Q: What does HSE06 on r²SCAN geometries give for an In atom (neighbours O at 2.10, 2.14, 2.19, 2.21 and 2.25 Å; nearest metal In at 3.23 Å; 4.96 Å from the defect) at an O vacancy (charge +1; the missing O was bonded to 1 In, 1 Ga and 2 Zn; nearest metals Ga at 1.9 Å, Zn at 2.2 Å, Zn at 2.3 Å, In at 2.5 Å and Zn at 3.3 Å) in amorphous InGaZnO4 (remark: a learned potential made the glass; it may ionize in a larger cell; this form is never the stable one in HSE06)?
A: The local s spin magnetization inside the PAW sphere is 0.008 electrons, the p component of the local spin magnetization in the PAW sphere is 0.003 electrons and the d spin density integrated over the atom's PAW sphere is 0.000 electrons.

Task: estimate the HSE06 on r²SCAN geometries result for an O atom (neighbours Ga at 1.82 Å (which has 4 O), Zn at 1.89 Å (4 O), Zn at 1.92 Å (3 O); 2.69 Å from the defect) at interstitial H (charge 0; as H on metal; nearest metals Zn at 1.6 Å, Zn at 2.1 Å, Zn at 2.8 Å, Zn at 3.2 Å and In at 3.3 Å) in amorphous 1:1:2 indium-gallium-zinc oxide (remark: a learned potential made the glass; the structure isn't a minimum in HSE06; this form is never the stable one in HSE06).
Answer: local s spin magnetization inside the PAW sphere 0.006 electrons and p component of the local spin magnetization in the PAW sphere 0.064 electrons

Q: What does DFT-r2SCAN give for an O atom (neighbours Ga at 1.95 Å (which has 5 O), Zn at 2.08 Å (4 O), In at 2.15 Å (4 O), In at 2.46 Å (6 O); 2.68 Å from the defect) at an O vacancy (charge +1; the missing O was bonded to 1 In, 1 Ga and 1 Zn; nearest metals Ga at 1.7 Å, Zn at 2.0 Å, In at 2.1 Å, In at 3.3 Å and Zn at 3.4 Å) in amorphous 2:1:2 indium-gallium-zinc oxide (remark: a learned potential made the glass; the structure isn't a minimum in HSE06; this form is never the stable one in HSE06)?
A: The local s spin magnetization inside the PAW sphere is 0.006 electrons and the p component of the local spin magnetization in the PAW sphere is 0.080 electrons.

Q: What does HSE06 on r²SCAN geometries give for an H atom (neighbours Ga at 1.61 Å (which has 3 O), Ga at 2.16 Å (3 O); nearest O at 2.60 and 2.69 Å) at an O vacancy holding one H (charge 0; as H on metal; the missing O was bonded to 3 Ga; nearest metals Ga at 1.8 Å, Ga at 1.9 Å, Ga at 2.1 Å, Ga at 3.1 Å and Ga at 3.3 Å) in amorphous form of Ga₂O₃ (remark: a learned potential made the glass; this form is never the stable one in HSE06)?
A: The local s spin magnetization inside the PAW sphere is 0.025 electrons.